First-principles data

Q: What does the study of doping limits (r2SCAN, against HSE06's band edges) give for lithium metahafnate in C2/c, no. 15?
A: The n-type doping limit below the conduction band minimum is 0.65 eV and the lowest Fermi level attainable by p-type doping, referenced to the VBM is 1.76 eV.

Task: estimate the the study of doping limits (r2SCAN+rVV10, against HSE06's band edges) result for CsAuSnSe₃ in C2/m, no. 12.
Answer: n-type doping limit below the conduction band minimum 0.22 eV

Q: What does the study of doping limits (r2SCAN, against HSE06's band edges) give for CdSb₂O₆ in P3̄1m, no. 162?
A: The n-type doping limit below the conduction band minimum is -1.17 eV and the lowest Fermi level attainable by p-type doping, referenced to the VBM is 1.66 eV.

Q: What does the study of doping limits (r2SCAN, against HSE06's band edges) give for GeMo2O8 in P2/c?
A: The n-type doping limit below the conduction band minimum is 0.32 eV and the lowest Fermi level attainable by p-type doping, referenced to the VBM is 2.11 eV.